First-principles data

| Compound | Symmetry | System | Theory | Result |
|---|---|---|---|---|
| intermetallic TiV5(110) slab | C2/m, No. 12 | film 14.5 angstroms in thickness | MEAM (force field) | surface energy per unit area 2.4 J m-2 |
| yttrium platinum germanide (YPt2Ge2) | P4/nmm, No. 129 | - | r²SCAN | electronic density of states near the Fermi level (within about 0.4 eV) 0.478 states/eV per atom |